DFT results

Formula; Space group; Functional; Result
Ca2FeNb2O8; C2/c; r2SCAN+U; bulk elastic modulus 110 GPa
ordered Hf0.5Ti0.5Pt3; P4/mmm; r2SCAN; "Re εr at 633 nm wavelength 24; imaginary part of the dielectric function at 633 nm 38"
C12H15BN2; P21/m; r2SCAN+rVV10; "effective mass mn* for electrons 9° away from [101] 1.6 m0; me* along b 3.2 m0; effective mass mn* for electrons 5° away from [10−1] 6.0 m0"
MgZnSnSe4; I-4; r2SCAN+rVV10 shifted to the HSE06 gap; "ordinary-ray index of refraction at a wavelength of 589 nm 2.75; c-axis refractive index at 589 nm 2.83"